First-principles data

| Formula | Space group | Case | Method | Remark | Result |
|---|---|---|---|---|---|
| tetragonal Nb5MoSi2 | P-4m2, no. 115 | on the lattice of V5MoSi2 | DFT-PBEsol | - | mean distance to the nearest neighbour 2.408 Å; mean distance from the Nb site to its 14 nearest neighbours 2.731 Å |
| triclinic CuS2O7 | P-1, no. 2 | on the lattice of CdS2O7 | DFT-PBEsol | - | mean distance to the nearest neighbour 1.521 Å; mean distance from the Cu site to its 6 nearest neighbours 2.186 Å |
| monoclinic VFe2Pt2 | C2/m, no. 12 | +2% uniaxial strain along [010], other dimensions held | DFT-PBEsol | doubtful | mean distance to the nearest neighbour 2.623 Å; shortest distance from Fe to its first shell of neighbours 2.623 Å; longest distance from Fe to its first shell of neighbours 2.721 Å |
| orthorhombic HgGe2SnSe4 | Cmmm, no. 65 | on the lattice of HgGe2SnS4 | DFT-r2SCAN | - | mean distance to the nearest neighbour 2.764 Å; mean distance from the Se site to its 6 nearest neighbours 2.771 Å |
| RePtSe2Te2 | - | sheet | DFT-PBEsol | - | mean distance to the nearest neighbour 2.533 Å; height between the outermost atoms 3.598 Å; lattice constant a 3.670 Å; lattice constant b 5.989 Å; mean distance from the Re site to its 8 nearest neighbours 2.697 Å |
| Ge3Si6C | Imm2 | on the lattice of Sn3Si6C | DFT-r2SCAN | - | mean distance to the nearest neighbour 2.387 Å; mean distance from the Ge site to its 4 nearest neighbours 2.446 Å |
| monoclinic Mn3FePd4 | P2/m, no. 10 | +1% biaxial strain in the (001) plane, other dimensions held | DFT-PBEsol | - | mean distance to the nearest neighbour 2.663 Å; shortest distance from Pd to its first shell of neighbours 2.651 Å; longest distance from Pd to its first shell of neighbours 2.930 Å |
| orthorhombic Mn3Pt4Ni4 | Immm, no. 71 | -2.25% biaxial strain in the (001) plane, other dimensions held | DFT-PBEsol | not the ground state | mean distance to the nearest neighbour 2.517 Å; shortest distance from Mn to its first shell of neighbours 2.481 Å; longest distance from Mn to its first shell of neighbours 2.791 Å |
| cubic trimanganese silicide (Mn3Si) | Pm-3n, no. 223 | on the lattice of Mo3Si | DFT-r2SCAN | - | mean distance to the nearest neighbour 2.515 Å; mean distance from the Mn site to its 14 nearest neighbours 2.839 Å |
| Sc4PSe3 | I4/mmm | on the lattice of Sc4AsSe3 | DFT-r2SCAN | - | mean distance to the nearest neighbour 2.657 Å; mean distance from the P site to its 6 nearest neighbours 2.663 Å |
| hexagonal V6CuTeSe | P-6, no. 174 | on the lattice of Ti6CuTeSe | DFT-r2SCAN | - | mean distance to the nearest neighbour 2.556 Å; mean distance from the V site to its first shell of neighbours 2.890 Å |
| tetragonal Sc2TiPd | P4/mmm, no. 123 | on the lattice of Sc2ZrPd | DFT-r2SCAN | - | mean distance to the nearest neighbour 2.955 Å; mean distance from the Ti site to its 14 nearest neighbours 3.282 Å |